Computed values

Formula	Symmetry	Case	Functional	Remark	Result
reaction of NbF$_5$ with HCOOH to form Nb(HCOO)F$_4$ and HF in the gas phase	-	-	ωB97X-D3(BJ)	-	Nb-O distance (new bond, first product) 2.15 Å; Mayer bond order (MBO) of the newly formed Nb–O bond in the first product 1.09; first product's Hirshfeld charge on niobium 1.09 e; length of the newly formed H–F bond in the second product 0.93 Å; BO_Mayer(H–F) of the new bond in product 2 0.97
unpassivated RuO$_2$(110) surface	-	reaction SiMe3(NMe2) → SiMe3* + NMe2* (dissociative adsorption), A = 1.18 nm² per surface cell	RPBE//r2SCAN+rVV10	r2SCAN+rVV10 missed its lab check on barriers; a higher saddle may lie on the way; its electronic state is in doubt; r2SCAN+rVV10's magnetism here may be an artefact	activation barrier relative to the adsorbed state 0.84 eV; transition state energy with respect to the isolated reactants 1.28 eV; reverse barrier 2.19 eV; E$_a$,overall (largest energy increase from any state to a later one) 1.28 eV
gaseous BMe2Et	-	name: ethyldimethylborane	binary-encounter-Bethe (BEB) theory on Hartree-Fock orbitals with an ωB97M-V threshold	not checked against measurements	total ionisation cross section σ$_{ion}$ for 100 eV electrons 13.0 Å²; total ionisation cross section σ$_{ion}$ for 200 eV electrons 10.2 Å²; total ionisation cross section σ$_{ion}$ for 500 eV electrons 5.94 Å²; total ionisation cross section σ$_{ion}$ for 1000 eV electrons 3.59 Å²
Al-doped monoclinic ZrO$_2$ (P21/c) with Al on 18.8% of cation sites and charge-compensating vacancies on 4.69% of O sites	-	unstressed, disorder represented by a single Zr$_{26}$Al$_6$O$_{61}$ quasirandom cell	HSE	-	mean static dielectric constant at fixed strain 19.4; smallest principal component of the clamped static dielectric tensor 17.3; second-largest principal static permittivity at constant strain 20.0; largest eigenvalue of the static dielectric tensor at fixed strain 20.8
a shorted capacitor of polar (Pca21) HfO2 (001) between Nb-ended NbN(111) electrodes	-	8 cation planes thick, rock-salt NbN strained to fit the film, abrupt single-domain model, polarization counted from cubic fluorite	TASK on r2SCAN+rVV10 geometries	the same calculation in HSE06 missed its lab check	φ$_{Bn}$ at the interface where P points from the electrode into the film 1.80 eV; electron barrier Φ$_e$ at the interface with positive bound polarization charge 2.50 eV; p-type SBH (polarization away from the interface) 4.08 eV; p-type SBH (polarization into the interface) 3.39 eV
gaseous Al(vinyl)2⁻	-	anion of: divinylaluminium	ωB97M-V//ωB97X-D3(BJ)	-	multiplicity of the electronic ground state 1
Ni(EtCp)2 adsorbed on Si-terminated NiSi2(111)	-	-	rev-vdW-DF2	-	adsorption zero-point energy difference, adsorbed minus free state 0.05 eV; q$_{ads}$ (Bader) -0.17 e; ΔΦ$_{ads}$ at an area of 1.54 nm² per adsorbate -1.15 eV; highest harmonic wavenumber of the adsorbate 3154 1/cm
O interstitial in amorphous In-Ga-Zn-O (In:Ga:Zn = 1:3:6)	-	at a site where it rests at charge 0 as a peroxide ion, with O bonded to Ga at 1.93 Å, Ga at 1.95 Å, and O bonded to Zn at 1.97 Å, Zn at 2.05 Å	HSE	a learned potential made the glass; not checked against measurements, and a related check on crystals missed; a single hole may be bound too weakly; one site in one model; includes a lasting rearrangement of the glass	acceptor level (0/−) below E$_c$ 1.09 eV; double acceptor level (−/2−) below E$_c$ 1.33 eV; acceptor level (0/−) above E$_v$ 1.78 eV; double acceptor level (−/2−) above E$_v$ 1.54 eV
glassy Ga$_2$O$_3$	-	O atom (bonded to 3 Ga; 3.98 Å from the defect) at an O vacancy (charge +2; the missing O was bonded to 3 Ga; nearest metals Ga at 2.6 Å, Ga at 2.8 Å, Ga at 2.8 Å, Ga at 3.0 Å and Ga at 3.2 Å)	LAK on r2SCAN geometries	such values missed their lab check; a learned potential made the glass	¹⁷O NMR quadrupolar coupling parameter C_Q 5.55 MHz
clean (110) facet of Mo	-	trimethylamine adsorbed, A = 1.12 nm² per cell	RPBE//r2SCAN+rVV10	not checked against measurements	adsorption energy of the intact molecule, negative when bound -0.11 eV
Lu3Ir	Pnma	r2SCAN structure, axes c < a < b	PBEsol + Boltzmann transport with a constant mean free path	not checked against measurements	transverse orbital magnetoresistance Δρ/ρ at Bλ = 100 T nm (averaged over three axes) 4.7 %; transverse orbital magnetoresistance Δρ/ρ at Bλ = 1000 T nm (averaged over three axes) 94 %; longitudinal Lorentz-force magnetoresistance Δρ/ρ$_0$ (three-axis mean, B × mean free path = 100 T nm) 2.1 %; longitudinal Lorentz-force magnetoresistance Δρ/ρ$_0$ (three-axis mean, B × mean free path = 1000 T nm) 33 %
(101) surface of α-cristobalite SiO$_2$ with a single-silanol density of 4.9 nm⁻²	-	etch step (*NH)(*O)2SiF + HF(g) + NH3(g) → (*NH)(*O)SiF2 + *OH + NH3(g) (HF breaking the Si-O back bond, with NH3 as the proton's relay; NH in place of one of the site's O neighbours), simulation cell of 1.63 nm²	r2SCAN+rVV10	not checked against measurements; a better way to the gas may need less	E$_{des}$ of the gaseous product 0.60 eV
thermal atomic layer deposition of Rh on the (211) face of rhodium from (η5-cyclopentadienyl)bis(η2-ethene)rhodium and then O$_2$	-	doses: 10 Pa for 2 s then 100 Pa for 10 s, with 5 s purges	a mean-field microkinetic model on optB88-vdW//rev-vdW-DF2 (worse than guessing on published processes)	this model missed its lab check; every site acts as a step edge in the model; the precursor already loosens a ligand as it lands; the model has no sink for the precursor's carbon, so any that stays limits growth; saturation is unsure, as dense layers rebuild the surface; self-limited growth	net growth per cycle (GPC) of Rh at 200 °C 2.1 atoms/nm²; net growth per cycle (GPC) of Rh at 300 °C 4.0 atoms/nm²; net growth per cycle (GPC) of Rh at 400 °C 3.2 atoms/nm²
In-Ga-Zn oxide (amorphous, 2:3:1 metal atomic ratio)	-	Ga atom (neighbours O at 1.85, 1.86, 1.89 and 2.07 Å; H at 1.84 Å; nearest metal Zn at 2.94 Å; 1.84 Å from the defect) at an O vacancy holding one H (charge 0; as H on metal; the missing O was bonded to 1 In and 2 Ga; nearest metals In at 1.8 Å, Ga at 1.9 Å, Ga at 2.4 Å, Zn at 2.8 Å and In at 3.0 Å)	LAK on r2SCAN geometries	a learned potential made the glass; this form is never the stable one in HSE06	s-projected atomic spin population (PAW sphere) 0.010 electrons; α minus β p-electron population in the atom's PAW sphere 0.018 electrons; d spin density integrated over the atom's PAW sphere 0.013 electrons
an isolated pair of neutral Y and In atoms	-	lowest electronic state found, head-on collision, by centre-of-mass energy	scalar-relativistic MP2	not checked against measurements	apsis of the collision at 10 eV 1.810 Å; apsis of the collision at 30 eV 1.517 Å; apsis of the collision at 100 eV 1.198 Å; apsis of the collision at 300 eV 0.934 Å; apsis of the collision at 1000 eV 0.692 Å; apsis of the collision at 3000 eV 0.4873 Å
cubic-derived (Fm-3m) HfO$_2$ (111) film with 5 layers of metal ions and vacuum on both sides	-	4 H$_2$O(ads) per side per cell, cell area 44 Å²	r2SCAN+rVV10	this method missed its lab check; the film left that phase as it relaxed, and what it became depends on the search; the bare film was held to its symmetry	mean H$_2$O uptake energy per molecule, relative to the adsorbate-free film (negative if downhill) -1.271 eV